Calculated properties

LiCu2P (P-3m1) by DFT-r2SCAN → total magnetic moment per atom 0.00 μ_B/atom
CsK4Bi2 (R-3m) by r2SCAN+rVV10 → total magnetic moment per atom 0.00 μ_B/atom
CsFeO2 (I-42d) by r2SCAN+U → total magnetic moment per atom 0.00 μ_B/atom
LiBiS2 (P-3m1) by r2SCAN+D4 → total magnetic moment per atom 0.00 μ_B/atom
YHF (R-3m) by r2SCAN+rVV10 → total magnetic moment per atom 0.00 μ_B/atom
Sb2SiS4F4 (C2) by r2SCAN+rVV10 → total magnetic moment per atom 0.00 μ_B/atom
RbMgBO3 (P213) by r2SCAN+rVV10 → total magnetic moment per atom 0.00 μ_B/atom
Pb5Sb2Te5 (P3m1) by r2SCAN+rVV10 → total magnetic moment per atom 0.00 μ_B/atom
alpha-PbSnF4 by DFT-PBEsol → total magnetic moment per atom 0.00 μ_B/atom
LaFeGe3 (I4mm) by DFT-r2SCAN → total magnetic moment per atom 0.23 μ_B/atom
LaTiSbO6 (P312) by DFT-r2SCAN → total magnetic moment per atom 0.00 μ_B/atom
Ti3Te4 (P6_3/m) by DFT-PBEsol → total magnetic moment per atom 0.00 μ_B/atom
Na2PdSb2 (Cmcm) by r2SCAN+rVV10 → total magnetic moment per atom 0.00 μ_B/atom
BaNiP2 (Cmcm) by DFT-r2SCAN → total magnetic moment per atom 0.00 μ_B/atom
beta-MoNi4 by DFT-r2SCAN → total magnetic moment per atom 0.00 μ_B/atom
KVWO6 (Cc) by DFT-PBEsol → total magnetic moment per atom 0.00 μ_B/atom